Computed values

compound & case & theory & remark & preferred charge state in the p-type limit (Fermi level at the GaAs VBM) [e] & favored charge state under n-type-limit conditions, E_F = E_C of GaAs [e] \\
\hline
an O vacancy near the interface of Al2O3 on Ga-terminated GaAs(001) & 4.7 Å into the amorphous Al2O3 from interface 2, the lower cation-terminated (001) face of GaAs against Al2O3, at a site bonded to 4 Al & TASK & one site in one model; shallow levels aren't counted; includes a wider rearrangement of the stack; a lower structure may be missing & 2 & 0.00 \\